Q: What does PBEsol with a finer k-mesh on r2SCAN+rVV10 geometries give for a polar Pca2_1 Hf0.5Zr0.5O2(001) slab between the (110) faces of two molybdenum electrodes shorted together (8 cation planes thick, ordered alloy, bcc Mo strained to fit the film, abrupt single-domain model, polarization counted from cubic fluorite, polarized from bottom to top, with one added H atom between cation planes 6 and 7 from the bottom, one per 79 Å², neutral cell) (remark: not checked against measurements; includes a change in the film far from the defect)?
A: The formation energy of the inserted hydrogen atom relative to H2 at 0 K, uncorrected is 0.94 eV.

Q: What does spin-polarized r2SCAN+rVV10 on geometries relaxed without spin give for a polar Pca2_1 Hf0.5Zr0.5O2(001) slab between the Ti faces of two TiN(111) electrodes shorted together (8 cation planes thick, ordered alloy, rock-salt TiN strained to fit the film, abrupt single-domain model, polarization counted from cubic fluorite, polarized from bottom to top, with one added H atom between cation planes 6 and 7 from the bottom, one per 79 Å², neutral cell) (remark: not checked against measurements; the film became distorted at an interface)?
A: The formation energy of the inserted hydrogen atom relative to H2 at 0 K, uncorrected is -0.26 eV.

Q: What does LDA on r2SCAN+rVV10 geometries give for a polar Pca2_1 Hf0.5Zr0.5O2(001) slab between the (110) faces of two tungsten electrodes shorted together (8 cation planes thick, ordered alloy, bcc W strained to fit the film, abrupt single-domain model, polarization counted from cubic fluorite, polarized from bottom to top, with one added H atom between cation planes 5 and 6 from the bottom, one per 79 Å², neutral cell) (remark: not checked against measurements)?
A: The formation energy of the inserted hydrogen atom relative to H2 at 0 K, uncorrected is 0.63 eV.

Task: estimate the RPBE on r2SCAN+rVV10 geometries result for a short-circuited TiN(111)/Al0.67Sc0.33N(0001)/TiN(111) capacitor with a wurtzite film and Ti-terminated electrodes (8 cation planes thick, ordered alloy with zigzag chains of the rarer cation, rock-salt TiN strained to fit the film, abrupt single-domain model, polarized from bottom to top, with one added H atom in the layer of cation plane 4 from the bottom, one per 55 Å², neutral cell) (remark: not checked against measurements; the electrode is strained by up to 5.6%).
Answer: formation energy of the inserted hydrogen atom relative to H2 at 0 K, uncorrected 1.39 eV